First-principles data

compound	space group	case	functional	remark	electron affinity χ [eV]
ordered Sn0.25Ge0.75(1 0 0) surface	C2	H-passivated thin film, t = 16.7 Å	r2SCAN meta-GGA	-	3.84
CaPtH4(1 0 0) surface	Immm	5.8-Å-thick slab	DFT (PBEsol)	-	3.54
Sn2PtSe6	C2/m	two-dimensional (2D) nanosheet, 1 ML	HSE06 hybrid DFT	doubtful: this k-mesh is coarse for a metal	4.45
Si2CSn(1 0 0) surface	Fmm2	9.2-Å-thick slab	DFT (PBEsol)	-	4.22
LuAgTe2(1 0 0) surface	P-421m	10.3-Å-thick slab	HSE06 hybrid DFT	-	4.39
Ag2CdSiSe2Te2(1 1 0) surface	Fmm2	15.1-Å-thick slab	DFT-LDA	-	4.51
Cu2ZrS3	-	two-dimensional (2D) nanosheet	DFT (PBEsol)	-	4.72
CdClI	-	F substituting for Cl in a sheet, 1 in 12	HSE06 hybrid DFT	doubtful	3.24
TiSnPtS6	Cm	sheet, 1 layer	r2SCAN+SOC	-	5.33
Ag2GeSSe2	Cmc21	(100) surface, 18.2 Å film	vdW-DF3-opt2	-	5.01
Sn2Ge2S3Se5	-	two-dimensional (2D) nanosheet	DFT (PBEsol)	doubtful	5.63
LiBaP(11-20) surface	P63/mmc	4.5-Å-thick slab	HSEsol	-	1.49
NiRe2O8	P-3m1	sheet, 2 layers	HISS	-	4.46
CdZn3S3Te(0 1 0) surface	Cm	9.9-Å-thick slab	BEEF-vdW	-	4.03
lead diselenide(1 0 0) surface	I4/mcm	12.8-Å-thick slab	r2SCAN meta-GGA	-	4.64
MgVI4	P2/m	two-dimensional (2D) nanosheet, 1 ML	HSE06+D3	-	2.76
TiVO4(1 1 0) surface	I41md	11.4-Å-thick slab	HISS	-	5.12
HgSe	Pnma	sheet, 1 layer	r2SCAN+rVV10	-	4.02
KHO(0 1 0) surface	P21/c	9.8-Å-thick slab	optB88-vdW	-	0.62
ordered Mg0.4Cd0.6Te(11-20) surface	R3m	4.6-Å-thick slab	DFT (PBEsol)	-	3.31
Y4SnC2Bi(11-20) surface	P-6m2	3.6-Å-thick slab	HSE06 hybrid DFT	doubtful	2.15
AgCuIn2S4	I-42m	(100) surface, 8.5 Å film	vdW-DF3-opt2	-	5.48
BeZn2S3(0 1 0) surface	Imm2	11.0-Å-thick slab	DFT-LDA	-	3.49
β-PbO2	P42/mnm	(110) surface, 14.1 Å film	r2SCAN meta-GGA	-	7.57
silicon ditelluride	-	neutral vacancy on the silicon sublattice in a sheet, supercell of 24 atoms	HSE06 hybrid DFT	-	3.55
SrSn2Se3	Pmc21	(110) surface, 11.3 Å film	MS1	-	3.23
protactinium(IV) chloride(0 0 1) surface	I41/amd	7.5-Å-thick slab	HSE06 hybrid DFT	-	4.14
BeCd3S4(1 0 0) surface	I-42m	14.0-Å-thick slab	r2SCAN meta-GGA	-	5.30
Nb3SBr7	P3m1	two-dimensional (2D) nanosheet, 2-layer	HSE06+D3(BJ)	doubtful	5.79
MgCN2	Pnma	(010) surface, 8.1 Å film	r2SCAN+rVV10	-	1.58
SbSeCl	P63mc	sheet, 2 layers	rVV10	doubtful	6.25
HfSeH2	R-3m	two-dimensional (2D) nanosheet, 2-layer	DFT (PBEsol)	-	4.73